Calculated properties

We ran HISS+SOC on hexagonal W2N3 and found that its calculated electronic band gap is 0.00 eV.
When orthorhombic AgHS [Pmc2_1] is calculated with DFT-HSE06, the calculated electronic band gap is 2.19 eV.
When tetragonal CdBaSb2 [P4/nmm] (in the BaZnSb2 lattice) is calculated with DFT (LDA), the calculated electronic band gap is 0.00 eV.
We ran DFT-HSE06 on monoclinic In8Al2P8BiSb [Pm] (biaxially strained by -2% in the (010) plane) and found that its calculated electronic band gap is 0.61 eV.